At the r2SCAN level, tetragonal InAlNSb in P4̄m2 shows a volume of 20.4 Å³/atom.

According to WC, rhombohedral ZrSiGeC in R3m has a formation energy of 0.00 eV/atom.

At the LDA level, orthorhombic Ta₂W₂C₃N in Fmm2 shows a density of states within about 0.2 eV of the Fermi level of 0.383 states/eV per atom.

At the HSE06 level, a sheet of SnSe2 shows an ionization energy of 6.49 eV.

At the PBE level, orthorhombic ordered In₀.₄Al₀.₆As₀.₂Sb₀.₈ in Imm2 (same cell size and shape as Ga₂Al₃AsSb₄) shows a mean distance to the nearest neighbour of 2.617 Å and a mean distance from the In site to its 4 nearest neighbours of 2.731 Å.

At the PBE level, cubic perovskite SrFeO₃ in Pm3̄m shows a density of states within about 0.2 eV of the Fermi level of 0.222 states/eV per atom, a spin polarisation near the Fermi level of -29.38 % and a largest spin moment on one atom of 2.776 μB. In the lab, SrFeO3 (Pm-3m) shows an ordered moment of 2.7 μB (cubic perovskite, for Fe, spiral order, near-stoichiometric oxygen).

At the LDA level, tetragonal ordered Ta₀.₅Nb₀.₅N in P4/mmm shows a density of states within about 0.2 eV of the Fermi level of 0.415 states/eV per atom and a mean Fermi velocity of 8.457 10⁵ m/s.

At the optB88-vdW level, hexagonal ZrNbN₂ in P6̄m2 ((0001) plane strained biaxially by +0.5%) shows a volume of 11.6 Å³/atom.

According to PBE+U, monoclinic ordered Cs₀.₅Na₃.₅CoO₃ in C2/m has a volume of 16.6 Å³/atom.

At the PBE level, orthorhombic NbWO₄ in Cmmm shows a density of states within about 0.2 eV of the Fermi level of 0.467 states/eV per atom.

At the PBE level, tetragonal MoCrNi₂ in P4/mmm (remark: doubtful) shows a density of states within about 0.2 eV of the Fermi level of 1.188 states/eV per atom and a mean Fermi velocity of 2.899 10⁵ m/s.

According to LDA (VWN), tetragonal Sr₂PtTeO₆ in I4/m has a computed band gap of 0.26 eV.

At the rigid-ion Morse (force field) level, tetragonal ordered Si₀.₅Ge₀.₅O₂ in I4₁md (under uniaxial strain of +1% in the [001] direction) shows a lowest optical phonon at the zone centre (negative if imaginary) of 195.6 cm⁻¹.

At the PBE level, cubic Sr₂MgReO₆ in Fm3̄m (at 10 GPa) shows a net magnetic moment of 0.09 μB/atom.

At the LDA level, tetragonal ZnGeS₂ in P4mm (same cell size and shape as ZnSnS₂) shows a mean Fermi velocity of 4.590 10⁵ m/s.

At the PBEsol level, cubic K₂InBiI₆ in Fm3̄m shows a volume of 46.9 Å³/atom.